Computed values

The initial uptake of bis(tert-butylimido)bis(dimethylamido)molybdenum after the inhibitor (dimethylamino)trimethylsilane (100 Pa; a full layer wherever it stays) on bare Mo(110) vs. amorphous Si3N4 (4.3 nm⁻² NH2, 4.3 nm⁻² NH) (precursor at 10 Pa) was studied in transition-state theory on rev-vdW-DF2//r2SCAN+rVV10 (no better than guessing on published processes) (remark: this method missed its lab check on sticking probabilities; first steps on ideal surfaces, not a film's selectivity; one patch of a glass that a learned potential made; the limits are for a further step that takes 1 s or no time; the slab has a lower form; this approach missed its lab check on selectivity; uptake on Mo(110) may be too low), where its lower limit of log10 of the uptake rate on Mo(110) over that on Si3N4 (250 °C) equals -8.1, its lower limit of log10 of the uptake rate on Mo(110) over that on Si3N4 (350 °C) equals -9.1, its upper limit of log10 of the uptake rate on Mo(110) over that on Si3N4 (250 °C) equals -7.0 and its upper limit of log10 of the uptake rate on Mo(110) over that on Si3N4 (350 °C) equals -6.0.